Task: estimate the r2SCAN+rVV10 result for cubic Mg2Sn(111)/rhombohedral RbTmS2(0001).
Answer: ideal work of separation (W_sep) 0.182 J/m^2, d_min (film–substrate) 3.75 angstrom and interface dipole 1.10 eV

Task: estimate the r2SCAN+rVV10 result for F-43m ZnSe(110) on Fm-3m K2Te(111), fit 2.
Answer: ideal work of separation (W_sep) 0.168 J/m^2, d_min (film–substrate) 3.29 angstrom and interface dipole 0.495 eV

Q: What does r2SCAN+rVV10 give for tetragonal RuO2(100)/cubic PrHg(110)?
A: The ideal work of separation (W_sep) is 3.26 J/m^2, the d_min (film–substrate) is 2.27 angstrom and the interfacial contact potential is 2.40 eV.

Task: estimate the r2SCAN+rVV10 result for cubic CaS(100)/tetragonal Th2N2Te(102).
Answer: ideal work of separation (W_sep) 0.913 J/m^2, d_min (film–substrate) 2.41 angstrom and interface dipole -0.141 eV

Q: What does r2SCAN+rVV10 give for Fm-3m RbF(100) on Pnma BaSi2O5(100)?
A: The ideal work of separation (W_sep) is 0.476 J/m^2, the d_min (film–substrate) is 2.53 angstrom and the interface dipole is 0.172 eV.

Q: What does r2SCAN+rVV10 give for Pna21 ZnSiN2(010) on F-43m BN(100)?
A: The ideal work of separation (W_sep) is 4.53 J/m^2, the d_min (film–substrate) is 1.41 angstrom and the interface dipole is 0.370 eV.

Task: estimate the r2SCAN+rVV10 result for P-3m1 MgI2(0001) on P63/mmc MoTe2(0001).
Answer: ideal work of separation (W_sep) 0.222 J/m^2, d_min (film–substrate) 3.99 angstrom and interface dipole -0.135 eV

Task: estimate the r2SCAN+rVV10 result for cubic Ta(110)/monoclinic TaAs2(20-1).
Answer: ideal work of separation (W_sep) 4.66 J/m^2, d_min (film–substrate) 2.60 angstrom and interfacial contact potential -0.223 eV

Task: estimate the r2SCAN+rVV10 result for cubic Ti3InN(111)/hexagonal AlN(0001)A, coincidence cell 2 (remark: this method failed a lab check: work of separation).
Answer: ideal work of separation (W_sep) 4.55 J/m^2

Task: estimate the r2SCAN+rVV10 result for cubic Pt(111)/hexagonal NbB2(0001), coincidence cell 3.
Answer: ideal work of separation (W_sep) 5.75 J/m^2, d_min (film–substrate) 2.52 angstrom and interfacial contact potential 1.15 eV

Q: What does r2SCAN+rVV10 give for monoclinic SrGeO3(11-1)/orthorhombic K2S3(010)?
A: The ideal work of separation (W_sep) is 0.638 J/m^2, the d_min (film–substrate) is 2.52 angstrom and the interface dipole is -0.174 eV.

Task: estimate the r2SCAN+rVV10 result for orthorhombic PtSi(100)/cubic ZnS(110) (remark: this method failed a lab check: work of separation).
Answer: ideal work of separation (W_sep) 0.922 J/m^2

Task: estimate the r2SCAN+rVV10 result for rhombohedral ZnGeO3(0001)/monoclinic In2Ge2O7(010).
Answer: ideal work of separation (W_sep) 1.52 J/m^2, d_min (film–substrate) 1.91 angstrom and interface dipole -0.671 eV

Q: What does r2SCAN+rVV10 give for cubic TiN(100)/hexagonal YSi2(10-10)?
A: The ideal work of separation (W_sep) is 1.17 J/m^2, the d_min (film–substrate) is 1.89 angstrom and the interfacial contact potential is -1.74 eV.

Q: What does r2SCAN+rVV10 give for Im-3m Cs(110) on 4H SiC(11-20) (remark: this method failed a lab check: work of separation)?
A: The ideal work of separation (W_sep) is 0.823 J/m^2.

Task: estimate the r2SCAN+rVV10 result for tetragonal Mo3B2(201)/cubic MgO(100) (remark: this method failed a lab check: work of separation).
Answer: ideal work of separation (W_sep) 0.846 J/m^2

Q: What does r2SCAN+rVV10 give for cubic SrSe(100)/orthorhombic Rb2PtS2(001), coincidence cell 2?
A: The ideal work of separation (W_sep) is 0.266 J/m^2, the d_min (film–substrate) is 3.38 angstrom and the interface dipole is 0.693 eV.

Task: estimate the r2SCAN+rVV10 result for I41/a CaMoO4(101) on I41/a CaWO4(101), fit 2.
Answer: ideal work of separation (W_sep) 1.73 J/m^2, d_min (film–substrate) 2.43 angstrom and interface dipole -0.143 eV

Task: estimate the r2SCAN+rVV10 result for rhombohedral KYS2(0001)/rhombohedral RbTmS2(0001), coincidence cell 3.
Answer: ideal work of separation (W_sep) 1.35 J/m^2, d_min (film–substrate) 3.21 angstrom and interface dipole 0.302 eV

Q: What does r2SCAN+rVV10 give for hexagonal Mg(0001)/trigonal MgO2H2(0001) (remark: this method failed a lab check: work of separation)?
A: The ideal work of separation (W_sep) is 0.251 J/m^2.

Task: estimate the r2SCAN+rVV10 result for rhombohedral RbDyO2(10-14)/monoclinic InTaO4(110).
Answer: ideal work of separation (W_sep) 1.27 J/m^2, d_min (film–substrate) 2.06 angstrom and interface dipole -2.07 eV

Q: What does r2SCAN+rVV10 give for a bilayer of SnO?
A: The work of adhesion (Wad) is 0.475 J/m^2, the ks is 71.6 GPa/nm and the interlayer distance between facing atomic planes is 2.49 angstrom.

Q: What does r2SCAN+rVV10 give for P63/mmc GaS(0001) on P-3m1 SnS2(0001)?
A: The ideal work of separation (W_sep) is 0.266 J/m^2, the d_min (film–substrate) is 3.72 angstrom and the interface dipole is -0.0424 eV.

Q: What does r2SCAN+rVV10 give for Fm-3m RbI(110) on R-3m RbLaO2(10-14)?
A: The ideal work of separation (W_sep) is 0.287 J/m^2, the d_min (film–substrate) is 2.90 angstrom and the interface dipole is 0.674 eV.